{"compound": "HfZr2O6", "space_group": "Immm", "system": "at 5 GPa", "method": "DFT-LDA", "volume [Å³/atom]": 10.3}
{"compound": "Al2PSb", "space_group": "P4/mmm", "method": "PET-MAD-S 1.6 (machine-learned potential)", "volume [Å³/atom]": 20.0}
{"compound": "HfS2", "space_group": "#205", "method": "optB88-vdW", "volume [Å³/atom]": 20.4}
{"compound": "In2AlGaO6", "space_group": "#146", "system": "under 6 GPa pressure", "method": "DFT (PBEsol)", "volume [Å³/atom]": 10.3}